Simulation summary

formula & space group & system & theory & mean electron mass [electron masses] \\
\hline
cubic CaSiO$_{3}$ perovskite & Pm-3m, #221 & uniaxial [001] strain of -4.5%, laterally clamped & PBEsol+D3 & 0.58 \\
C$_{6}$H$_{6}$S$_{6}$ & P2$_{1}$/c, #14 & ε_[010] = +0.8%, uniaxial & r²SCAN+D4 & 1.55 \\
SnCdK$_{2}$I$_{6}$ & R3, #146 & - & DFT-HSE06 & 0.35 \\
NiNa$_{2}$O$_{2}$ & Immm, #71 & (100) biaxial strain, ε = -0.5% & DFT-PBEsol & 1.16 \\
C$_{18}$H$_{12}$N$_{4}$ & P-1, #2 & P = 1.5 GPa & PBEsol+D3(BJ) & 1.02 \\
Pd$_{2}$BaO$_{4}$ & P2$_{1}$/m, #11 & - & mBEEF & 1.88 \\
MgNaAsO$_{4}$ & I-4, #82 & - & HSEsol & 0.47 \\
ordered MgS$_{0.2}$Se$_{0.2}$Te$_{0.6}$ & R3m, #160 & ε_[1-100] = +1.2%, uniaxial & DFT-r2SCAN & 0.24 \\